Crystal; Symmetry; Case; Theory; Remark; Highest-frequency Γ mode without LO–TO splitting [cm-1]
Fe2Pd5; C2/c; -; EAM (force field); without LO-TO splitting; 225
Mg2ZnBN3; P63/mmc; -; PBEsol; without LO-TO splitting; 1835
Ni7V; P-6m2; -; r2SCAN; without LO-TO splitting; 304
Ti2HfScN4; P2/m; -; PET-OMat-S (machine-learned potential); without LO-TO splitting; 596
Sn4H6Cl10Ge4; P-1; -; rVV10; without LO-TO splitting; 1886
Be2Zn5S4Se3; R3m; -; PET-MAD-S 1.6 (machine-learned potential); without LO-TO splitting; 577
CdRuBa2O6; Fm-3m; -; MACE-MPA-0 (machine-learned potential); without LO-TO splitting; 698
Ga2Mg; I4/mmm; -; PBEsol; without LO-TO splitting; 207
Zr4TiIn5; P4/mmm; -; SevenNet-0 (machine-learned potential); without LO-TO splitting; 186
PdPtIr2; P4/mmm; -; HSE06; without LO-TO splitting; 210
C9H5N; P-1; at a pressure of 0.5 GPa; PET-OMat-S+D3(BJ) (machine-learned potential); without LO-TO splitting; 3161
Cd2ZnTi; P4/mmm; -; HSE06; without LO-TO splitting; 227